DFT results

formula & symmetry & system & functional & remark & result \\
\hline
gas-phase silylation reaction Ta((CH3)3CN)(N(CH3)2)3 + SiHCl3 → Ta((CH3)3CN)(N(CH3)2)2(SiCl3) + HN(CH3)2 & - & - & PW6B95-D3(BJ)//ωB97X-D3(BJ) & not checked against measurements & reaction enthalpy at 298 K 38.1 kJ/mol \\
planar-constrained hexagonal h-GaN with 16.7% of the cations replaced by Mg and 16.7% by Si & - & Ga32Mg8Si8N48 SQS supercell, one configuration, coherent with wurtzite (0001) at +2% biaxial strain & DFT (PBEsol) & not checked against measurements & lattice constant a 3.235 Å; lattice constant c 4.726 Å \\
baddeleyite-type hafnium oxide & - & nearest-neighbor Ba_{Hf}–W_{Hf} pair, charge +1, spin 1/2, about C1 symmetry, nucleus: W with 7 O at 1.79 to 2.25 Å, part of the defect, 4.68 Å from the atom with the most spin & PBEsol on HSE06 geometries & a lower, rearranged state exists & net spin on the atom (in its Voronoi cell) 0.000 electrons \\
oxygen vacancy with 2 incorporated hydrogen atoms near the interface of amorphous La2O3 on amorphous SiO2 & - & z = 6.0 Å into amorphous SiO2, with z = 0 at interface 1 & r2SCAN meta-GGA & one site in one model; a metastable level in HSE06; the passivant doesn't stay bonded at the defect; the same calculation in HSE06 missed its lab check & transition level above valence band of amorphous La2O3 (+2/+1) 1.44 eV \\
non-crystalline In–Ga–Zn oxide with [In]:[Ga]:[Zn] = 4:1:1 & - & Zn atom (neighbours O at 1.87, 1.91 and 1.93 Å; nearest metal In at 3.05 Å; 1.96 Å from the defect) at an O vacancy with one H 4.2 Å away (charge 0; as H on metal; the missing O was bonded to 1 In and 2 Ga; the metals nearest to the vacant site are In at 1.9 Å, Zn at 2.0 Å, In at 2.4 Å, In at 2.5 Å and Ga at 3.4 Å) & r2SCAN meta-GGA & not checked against measurements; a learned potential made the glass; the structure isn't a minimum in HSE06; the isotropic part lacks core polarization; this form is never the stable one in HSE06 & isotropic ⁶⁷Zn hyperfine coupling 7.4 MHz; principal ⁶⁷Zn hyperfine value (smallest in size) 0.7 MHz; principal ⁶⁷Zn hyperfine value (middle in size) 3.2 MHz; principal ⁶⁷Zn hyperfine value (largest in size) 18.3 MHz \\
trinickel silicide (Ni3Si) & Pm-3m & point defect Ga_{Ni} & r2SCAN meta-GGA & - & Bader charge of Ga 0.40 e; magnetic moment of Ga 0 μB; relaxation volume 3.9 Å³; shortest Ga-Ni distance 2.42 Å; shortest Ga-Si distance 2.61 Å \\
bare wurtzite ZnO(10-10) & - & reaction BCl3 → BCl2* + Cl* (dissociative adsorption), 1.34 nm² supercell & r2SCAN+rVV10 & so low a frequency is only rough & lower bound on the transition state's imaginary frequency 116 cm-1 \\
Si vacancy–H complex near the HfO2/Si(001) interface & - & at a depth of 3.1 Å in Si, measured from interface 1 between its upper (001) face and HfO2 & HISS & one site in one model; includes a wider rearrangement of the stack; its rebonding leaves an atom further out short of a bond; the passivant doesn't stay bonded at the defect; the defect moves or rebonds away from this site; its depth differs with its charge; not checked against measurements & binding energy (positive if bound) relative to a free H atom (charge +2 before and after) 2.88 eV \\
bare Pt(111) surface & - & reaction AlMe2(OiPr) → AlMe(OiPr)* + Me* (dissociative adsorption), 1.07 nm² surface cell & rev-vdW-DF2//r2SCAN+rVV10 & r2SCAN+rVV10 missed its lab check on barriers; a higher saddle may lie on the way; a lower path may exist; its electronic state is in doubt; the saddle covers only a later part of the step; the saddle covers only part of the step & reverse barrier 0.39 eV \\
extra H atom at an interstitial site near the amorphous Y2O3/amorphous SiO2 interface & - & located 5.6 Å inside the amorphous Y2O3 layer from interface 2, coordinated by 1 O + 1 Y at charge +1 and by 4 Y at charge -2 & HSE06 hybrid DFT & one site in one model; shallow levels aren't counted; its depth differs with its charge & stable charge with the Fermi level at the VBM of amorphous Y2O3 1 e; stable charge with the Fermi level at the CBM of amorphous Y2O3 -1 e \\
adsorbed Bi monomer on fully F-capped Si(111) (one F per topmost Si) & - & - & r2SCAN+rVV10 & this method missed its lab check on metal adatoms; the adatom is metastable, as it's lower once it enters or rearranges the surface; an idealized termination & adsorption energy from the free atom (negative if bound) -0.141 eV \\
amorphous GaZnO_x (Ga/Zn = 1/5) & - & O atom (bonded to 1 Ga and 3 Zn; 3.73 Å from the defect) at interstitial H (charge -1; as a hydroxyl; nearest metals Zn at 2.5 Å, Zn at 2.5 Å, Zn at 3.3 Å, Zn at 3.4 Å and Zn at 3.6 Å) & HSE06 on r2SCAN geometries & such values missed their lab check; a learned potential made the glass; it may ionize in a larger cell; metals trap two of the electrons, and in HSE06 such forms are almost never as stable as charge +1 & quadrupole coupling C_Q of ¹⁷O 2.81 MHz \\
the (31-43) twin boundary in WC-type MoP & - & - & LAK + Landauer transport & the same calculation in r2SCAN missed its lab check on pure metals' clean boundaries & specific resistance 2.02 fΩ m²; mean electron reflection probability 57.0 %; Landauer conductance per area 0.2819 ×10¹⁵ S/m² \\
O vacancy with 2 added F near the a-HfO2/a-SiO2 interface (model 2) & - & z = 1.0 Å into amorphous HfO2, with z = 0 at interface 1 & HISS & one site in one model; not checked against measurements & binding energy (positive if bound) relative to 2 free F atoms (charge 0 before and after) 12.59 eV; binding energy (positive if bound) relative to 2 free F atoms (Fermi level at the CBM of amorphous HfO2) 12.59 eV \\
stack of two MoSSe monolayers with opposing dipoles (S-Mo-Se/Se-Mo-S) in the AbA BcB arrangement & - & in-plane lattice strained +2% along both axes, site letters run upward, cations lowercase and anions uppercase & optB86b-vdW & not checked against measurements; sensitive to the choice of valence shells & interlayer spacing between the facing atomic planes 3.185 Å \\
amorphous GaZnO_x (Ga/Zn = 1/1) & - & O atom (bonded to 2 Ga and 1 Zn; 3.28 Å from the defect) at an O vacancy with one H 2.2 Å away (charge -1; as H on metal; the missing O was bonded to 2 Ga and 2 Zn; the metals nearest to the vacant site are Ga at 1.4 Å, Ga at 1.6 Å, Zn at 2.1 Å, Zn at 2.6 Å and Zn at 2.7 Å) & LAK on r2SCAN geometries & such values missed their lab check; a learned potential made the glass; metals trap two of the electrons & quadrupole coupling C_Q of ¹⁷O 4.68 MHz \\
Zn2SnO4 (P4122) with 6.25% of the Zn sites occupied by In (1.5×10²¹ cm⁻³) & - & neutral dopant in a periodic supercell, site coordinated by 6 O, undoped r2SCAN lattice parameters, site symmetry 2, without SOC & LAK on r2SCAN geometries & not checked against measurements; another form is close in energy, and other methods may prefer it & dopant scattering potential for electrons (rms matrix element times cell volume, between states 0.81 Å⁻¹ apart and 1.69 eV from the band edge) 36 eV Å³ \\
pristine Al(111) & - & ordered monolayer of the phosphonic acid C12H27O3P (R-PO(OH)2 → RPO3H* + ½ H2, R = dodecyl), molecules packed at 4.84 per nm², 1 to a cell & rev-vdW-DF2 & this kind of calculation missed its lab check; such changes were mostly too negative; a thicker slab binds a little more weakly & change in work function on coating -2.11 eV \\
hydroxylated α-cristobalite SiO2(101) (single silanols, 4.9 OH/nm²) & - & reaction O-SiH2(NMe2)* + H2O → O-SiH2(OH)* + HNMe2 (co-reactant's ligand exchange; following O-H* + SiH2(NMe2)2 → O-SiH2(NMe2)* + HNMe2; the grafted Si is bonded to one O of the surface), 1.63 nm² supercell & rev-vdW-DF2//r2SCAN+rVV10 & r2SCAN+rVV10 missed its lab check on barriers & activation barrier (from the adsorbed state) 0.55 eV; transition-state energy (relative to the separated reactants) -0.10 eV; reverse barrier (from the adsorbed products) 0.54 eV; overall barrier (largest rise from any state to a later one, desorption included) 0.66 eV \\
β-ZrF4(100) & - & reaction Zr(CH3COO)3* + F* → Zr vacancy + ZrF(CH3COO)3(g) at a top Zr atom (originally bonded to 6 F), 1.54 nm² cell & ωB97M-V//r2SCAN+rVV10 & not checked against measurements & desorption energy of the etch product 5.24 eV \\
β-Ga2O3 & C2/m & Be on Ga's site next to Be on Ga's site, charge -1, spin 1/2, on the Ga site with 4 O at a mean 1.84 Å and the Ga site with 4 O at a mean 1.84 Å, about Cs symmetry, nucleus: Ga with 6 O at 1.92 to 2.12 Å, 2.12 Å from the atom with the most spin & PBEsol on HSE06 geometries & the isotropic part lacks core polarization & isotropic ⁶⁹Ga hyperfine coupling a -50.6 MHz; axial ⁶⁹Ga hyperfine coupling b (A∥ = a + 2b) -1.02 MHz \\
amorphous Ga-Zn oxide (Ga:Zn = 2:1) & - & Zn atom (bonded to 4 O; 3.10 Å from the defect) at an O vacancy (charge +2; the missing O was bonded to 2 Ga and 1 Zn; nearest metals Ga at 2.3 Å, Ga at 2.5 Å, Ga at 2.6 Å, Zn at 3.1 Å and Ga at 3.4 Å) & r2SCAN meta-GGA & not checked against measurements; a learned potential made the glass; without the cell's charged background, about 0.2 eV higher per unit of positive charge; with the core hole its sign may differ & initial-state Zn 1s binding-energy shift (relative to its element's mean in the defect-free film) 0.06 eV; initial-state Zn 1s binding-energy shift (relative to the same atom without the defect) 0.12 eV \\
Hf0.25Zr0.75O2 in the tetragonal P42/nmc structure with Mg replacing 6.25% of the cations, charge-balanced by vacancies on 3.12% of the O sites & - & fully relaxed, single Zr23Hf7Mg2O62 SQS & DFT (PBEsol) & not checked against measurements & mean optical permittivity 5.30 \\
non-crystalline LaAlO3 & - & one Ne atom, at one cell's bottleneck, in a ring of 2 Al, 2 La and 4 O atoms, centred 1.82 Å from the nearest atom of the undisturbed glass, closest contact Ne to O 2.22 Å & rev-vdW-DF2 on r2SCAN+rVV10 geometries & not checked against measurements; a learned potential made the glass & barrier to permeation (highest point of the easiest path through the glass, relative to the free gas) 1.84 eV; barrier to diffusion (highest point of the easiest path through the glass, relative to the lowest site) 1.57 eV \\